Computed values

Crystal  Functional  Remark  Result
P4/mmm SrNb<sub>4</sub>O<sub>6</sub>(001) deposited on Pnnm NiSb<sub>2</sub>(101)  r2SCAN+rVV10  -  W<sub>sep</sub> 1.31 J/m2; shortest nearest-neighbor distance across the interface 3.32 Å; work function of SrNb<sub>4</sub>O<sub>6</sub> minus that of NiSb<sub>2</sub> -2.45 eV
amorphous HfO2 on InAlAs2  r²SCAN  a learned potential made the glass; this method failed its lab check  density of the dielectric 8.912 g/cm3; optical dielectric constant of the insulator 4.128
P4/mbm Hf<sub>3</sub>Si<sub>2</sub>(100)/Fd-3m La<sub>2</sub>Zr<sub>2</sub>O<sub>7</sub>(110)  r2SCAN+rVV10 with HSE06 band edges  this method failed a lab check: a barrier's change between two metals on one substrate  Schottky barrier height for electrons 1.59 eV; Schottky barrier height for holes 3.96 eV
HgI<sub>2</sub>/WSi<sub>2</sub>N<sub>4</sub> bilayer  r2SCAN+rVV10 with HSE06 band edges  this method failed a lab check: barrier for holes  valence band step from HgI<sub>2</sub> to WSi<sub>2</sub>N<sub>4</sub> 0.783 eV
F-43m GaP(110) deposited on F-43m BeTe(110)  r2SCAN+rVV10  -  W<sub>sep</sub> 1.58 J/m2; distance between the closest film and substrate atoms 2.15 Å; interface dipole barrier 0.18 eV
Fd-3m MgAl2O4(111) on C2/c Ta2O5(100)  r2SCAN+rVV10 with HSE06 band edges  -  valence band step from Ta<sub>2</sub>O<sub>5</sub> to MgAl<sub>2</sub>O<sub>4</sub> 0.04 eV; conduction band step from Ta<sub>2</sub>O<sub>5</sub> to MgAl<sub>2</sub>O<sub>4</sub> 2.62 eV
P6/mmm TiB<sub>2</sub>(10-11) deposited on Pnma GeS(100)  r2SCAN+rVV10  this method failed a lab check: work of separation  W<sub>sep</sub> 1.27 J/m2
Fm-3m Ca(111) on I-42d MgSiAs2(110)  r2SCAN+rVV10  this method failed a lab check: work of separation  W<sub>sep</sub> 1.65 J/m2
P6<sub>3</sub>/mmc C(0001) deposited on R3c LiTaO<sub>3</sub>(11-20)  r2SCAN+rVV10  this method failed a lab check: work of separation  W<sub>sep</sub> 0.29 J/m2
P2<sub>1</sub>/m ZrTe<sub>3</sub>(001) deposited on I-42m Cu<sub>2</sub>CdSnS<sub>4</sub>(001)  r2SCAN+rVV10  -  shortest nearest-neighbor distance across the interface 2.78 Å; potential step due to the interface dipole -0.17 eV
Fm-3m TaN(100)/C2/m Sc<sub>2</sub>Si<sub>2</sub>O<sub>7</sub>(010)  r2SCAN+rVV10 with HSE06 band edges  this method failed a lab check: a barrier's change between two metals on one substrate  Schottky barrier height for electrons 1.69 eV; Schottky barrier height for holes 4.70 eV
1L HfS<sub>2</sub> on an In(101) electrode  r2SCAN+rVV10 with HSE06 band edges  this method failed a lab check: a barrier's change between two contacts, against spectra  Schottky barrier height for electrons 0.246 eV; Schottky barrier height for holes 1.807 eV